First-principles data

HSE06 hybrid DFT run on rutile GeO2 in P42/mnm, F migration by the vacancy mechanism, path: the lowest for long-range travel along one line, on O's site, paired with a vacancy of O, charge +3 (remark: the pair may not be bound; a rival form or path lies close; not checked against measurements) finished: lowest eigenvalue of the saddle-point elastic dipole tensor relative to the orientation-averaged ground state (positive for lattice expansion) = -8.9 eV, ΔP_2 (ΔP_1 ≤ ΔP_2 ≤ ΔP_3), principal values of the saddle-point elastic dipole minus the orientation-averaged ground-state dipole, positive = expansive = 8.0 eV, largest principal value of the saddle-point elastic dipole tensor relative to the orientationally averaged ground-state dipole tensor (positive for lattice expansion) = 16.0 eV
r2SCAN meta-GGA run on B31 NiSi, migration of the P_Si–v_Si pair, path: the lowest for long-range travel (remark: a rival form or path lies close; not checked against measurements) finished: lowest eigenvalue of the saddle-point elastic dipole tensor relative to the orientation-averaged ground state (positive for lattice expansion) = 2.2 eV, ΔP_2 (ΔP_1 ≤ ΔP_2 ≤ ΔP_3), principal values of the saddle-point elastic dipole minus the orientation-averaged ground-state dipole, positive = expansive = 6.5 eV, largest principal value of the saddle-point elastic dipole tensor relative to the orientationally averaged ground-state dipole tensor (positive for lattice expansion) = 8.9 eV
GGA-PBEsol run on rock-salt TiN in Fm-3m, migration of the Au_Ti–v_Ti pair, path: the lowest for long-range travel (remark: not checked against measurements) finished: lowest eigenvalue of the saddle-point elastic dipole tensor relative to the orientation-averaged ground state (positive for lattice expansion) = -1.6 eV, ΔP_2 (ΔP_1 ≤ ΔP_2 ≤ ΔP_3), principal values of the saddle-point elastic dipole minus the orientation-averaged ground-state dipole, positive = expansive = 6.2 eV, largest principal value of the saddle-point elastic dipole tensor relative to the orientationally averaged ground-state dipole tensor (positive for lattice expansion) = 22.1 eV
r2SCAN meta-GGA run on face-centered cubic Rh, migration of the Ag_Rh–v_Rh pair, path: the lowest for long-range travel (remark: the same calculation in PBEsol missed its lab check) finished: lowest eigenvalue of the saddle-point elastic dipole tensor relative to the orientation-averaged ground state (positive for lattice expansion) = -1.3 eV, ΔP_2 (ΔP_1 ≤ ΔP_2 ≤ ΔP_3), principal values of the saddle-point elastic dipole minus the orientation-averaged ground-state dipole, positive = expansive = 3.1 eV, largest principal value of the saddle-point elastic dipole tensor relative to the orientationally averaged ground-state dipole tensor (positive for lattice expansion) = 13.6 eV